Calculated properties

When molybdenum diselenide (P4$_{2}$/mnm, no. 136) is calculated with DFT (PBEsol), the density of states within about 0.2 eV of the Fermi level is 0.643 states/eV per atom. When Al$_{3}$As$_{2}$Sb (Pmn2$_{1}$, no. 31) is calculated with r2SCAN meta-GGA, the electron effective mass is 0.33 electron masses. We ran SevenNet-l3i5 (machine-learned potential) on Ca$_{2}$O$_{2}$Br$_{3}$ (C2/m, no. 12) and found that its formation energy is -1.72 eV per atom. We ran r2SCAN meta-GGA on LaAuGaAl$_{2}$ (Imm2, no. 44) and found that its formation energy is -0.71 eV per atom.